Nb12 Sb3 Ta1 (Pmmm) | r²SCAN | colour CIELAB (L*): 81 | colour CIELAB (a*): 1 | colour CIELAB (b*): 2 | colour CIELAB (C*): 2
Bi1 Ge2 La6 (Immm) | r²SCAN | formation energy: -0.73 eV per atom
Li2CoW2O8 (P-1) | r2SCAN+U shifted to the HSE06 gap | onset of direct absorption at 1 per μm: 4.25 eV | calculated onset above band gap: 0.21 eV | onset of direct absorption at 10 per μm: 4.55 eV | direct absorption at 589 nm: 0.00 per μm | efficiency of an ideal solar cell 0.5 μm thick by direct absorption: 0.0 %
L21 ScAu2In | r²SCAN | mean Bader basin volume (Sc): 10.9 Å³ | mean Bader basin volume (Au): 24.0 Å³ | mean Bader basin volume (In): 17.6 Å³